Computed values

Task: estimate the HSE06 result for MoTa(100) (C2/m) (thickness t = 15.9 Å) (remark: doubtful: it includes the strain energy of another functional's geometry).
Answer: surface energy 3.2 J m-2

Task: estimate the HSE06 result for the (100) surface of Ni6SnTe2 (I4mm) (3.7 Å film) (remark: doubtful: it includes the strain energy of another functional's geometry).
Answer: surface energy 1.2 J m-2

Task: estimate the MACE-MPA-0 (machine-learned potential) result for SnRu2U2(100) (P4/mbm) (thickness t = 11.2 Å).
Answer: surface energy 1.6 J m-2

Task: estimate the HSE06 result for SrHOI(110) (Pnma) (thickness t = 9.2 Å).
Answer: surface energy 0.3 J m-2

Q: What does r²SCAN+D3(BJ) give for Cu2SrSe2(11-20) (P-3m1) (thickness t = 10.3 Å)?
A: The surface energy is 0.7 J m-2.

Task: estimate the r²SCAN result for ZnAg3Y4(110) (P4/mmm) (thickness t = 10.1 Å).
Answer: surface energy 1.1 J m-2

Task: estimate the HISS result for W5Ta3(110) (P4/mmm) (thickness t = 6.8 Å) (remark: doubtful: it includes the strain energy of another functional's geometry).
Answer: surface energy 3.8 J m-2

Q: What does r²SCAN+rVV10 give for the (11-20) surface of CsAuF6 (R-3m) (16.1 Å film)?
A: The surface energy is 0.2 J m-2.

Task: estimate the HSE06 result for alpha-cristobalite BeF2(001) (thickness t = 8.3 Å).
Answer: surface energy 0.7 J m-2

Task: estimate the HSE06 result for the (11-20) surface of BaLa2Pt (R-3m) (8.4 Å film) (remark: doubtful: it includes the strain energy of another functional's geometry).
Answer: surface energy 0.7 J m-2

Q: What does HSEsol give for AlCu2Zr5(100) (I4/mmm) (thickness t = 6.4 Å) (remark: doubtful: it includes the strain energy of another functional's geometry)?
A: The surface energy is 1.8 J m-2.

Q: What does HSE12s give for InNi2PdSb(11-20) (P3m1) (thickness t = 8.4 Å) (remark: doubtful: it includes the strain energy of another functional's geometry)?
A: The surface energy is 1.1 J m-2.

Q: What does r²SCAN give for the (11-20) surface of MoRuGe (P-6m2) (10.5 Å film)?
A: The surface energy is 2.3 J m-2.

Task: estimate the PET-OMat-S (machine-learned potential) result for the (110) surface of CoAg3Cu2 (C2/m) (10.3 Å film).
Answer: surface energy 1.1 J m-2

Task: estimate the HSE06 result for IrY3(100) (Pnma) (thickness t = 3.6 Å) (remark: doubtful: it includes the strain energy of another functional's geometry).
Answer: surface energy 1.2 J m-2

Task: estimate the PET-MAD-S 1.6 (machine-learned potential) result for the (101) surface of Ta2Nb2Ru (I4/mmm) (9.4 Å film).
Answer: surface energy 2.8 J m-2

Task: estimate the r²SCAN+SOC result for CrAgTe2(10-10) (R-3m) (thickness t = 3.4 Å).
Answer: surface energy 0.5 J m-2

Q: What does r²SCAN give for HgNaCsF6(11-20) (P312) (thickness t = 5.9 Å) (remark: doubtful: it includes the strain energy of another functional's geometry)?
A: The surface energy is 0.3 J m-2.

Task: estimate the HSE06 result for InBNP(010) (Cm) (thickness t = 6.0 Å) (remark: doubtful: it includes the strain energy of another functional's geometry).
Answer: surface energy -0.1 J m-2

Task: estimate the SCAN+rVV10 result for Rb2H2Te(010) (C2/c) (thickness t = 5.9 Å) (remark: doubtful: it includes the strain energy of another functional's geometry).
Answer: surface energy 0.2 J m-2

Q: What does r²SCAN give for the (100) surface of In2Sn5 (Immm) (8.4 Å film) (remark: doubtful: it includes the strain energy of another functional's geometry)?
A: The surface energy is 0.3 J m-2.

Q: What does HSE06 give for Cu3PdPt2(110) (P4/mmm) (thickness t = 3.9 Å) (remark: doubtful: it includes the strain energy of another functional's geometry)?
A: The surface energy is 1.7 J m-2.

Q: What does r²SCAN give for CuGdS2(100) (P21/c) (thickness t = 12.5 Å)?
A: The surface energy is 1.0 J m-2.

Q: What does N12 give for ordered In0.8Al0.2P0.8Sb0.2(100) (Imm2) (thickness t = 8.4 Å) (remark: doubtful: it includes the strain energy of another functional's geometry)?
A: The surface energy is 0.5 J m-2.

Q: What does PBEsol give for the (10-10) surface of CsK2At3 (P-3m1) (13.5 Å film)?
A: The surface energy is 0.2 J m-2.

Q: What does EAM (force field) give for Mo3Ti4(0001) (R-3m) (thickness t = 12.8 Å)?
A: The surface energy is 2.3 J m-2.

Q: What does r²SCAN+SOC give for Nb2SnBaO8(100) (C2/m) (thickness t = 9.0 Å) (remark: doubtful: it includes the strain energy of another functional's geometry)?
A: The surface energy is 1.7 J m-2.

Q: What does r²SCAN give for Ga5VTi4(101) (P4/mmm) (thickness t = 8.1 Å) (remark: doubtful)?
A: The surface energy is 1.9 J m-2.

Task: estimate the HSE06 result for GaCu3Ca2(10-10) (P63/mmc) (thickness t = 9.2 Å) (remark: doubtful: it includes the strain energy of another functional's geometry).
Answer: surface energy 0.7 J m-2

Task: estimate the r²SCAN result for ordered Cd0.8Zn0.2Se(11-20) (R3m) (thickness t = 6.3 Å).
Answer: surface energy 0.4 J m-2

Task: estimate the r²SCAN result for InAu(10-10) (P63/mmc) (thickness t = 11.2 Å).
Answer: surface energy 0.7 J m-2

Task: estimate the BEEF-vdW result for Ga2TiZr2(100) (P4/mbm) (thickness t = 3.5 Å) (remark: doubtful: it includes the strain energy of another functional's geometry).
Answer: surface energy 2.0 J m-2